First-principles data

At the r²SCAN level, DyAsTe (#129) shows a theoretical density of 8.09 g/cm3, a formation energy with respect to competing phases of 47 meV/atom and a N(E_F) of 0.31 per eV per atom.
At the vdW-DF3-opt2 level, Pb5Sn5Se9S (#83) shows a theoretical density of 7.03 g/cm3, a formation energy with respect to competing phases of 14 meV/atom and a N(E_F) of 0.01 per eV per atom.
According to r²SCAN, ZrRu3Al2 (#65) has a formation enthalpy of -0.7 eV per atom.
According to r²SCAN with the RPA's correction, a neutral N vacancy in Li2TiN2 (P-3m1) has a RPA-corrected nitrogen vacancy formation energy of 2.98 eV.
At the r²SCAN+U level, Ba6Mn5V2O3(PO4)(P2O7)5 (#1) shows a calculated E_g of 1.1 eV.
According to r²SCAN, a (10-10)-oriented Rb2Si4O9 surface (#176) has a surface formation energy of 1.1 J m-2.
According to r²SCAN+rVV10, a (21-34)-oriented Sc3AlO6 surface (#148) (atoms: as cut) has a semilocal IP of 5.54 eV and a semilocal electron affinity χ = E_vac − E_C of 0.56 eV.
At the r²SCAN level, a neutral vacant O site in Cu2GaO4 (#141) (O-rich) shows a ΔE_f of 2.1 eV.